Computed values

According to PET-MAD, by classical dynamics, double perovskite Ba2ScNbO6 (element: O, temperature: 1200, vacancies: 2) has an O diffusion activation energy Ea (2% of O sites vacant, MD with a universal MLIP) of 0.80 eV.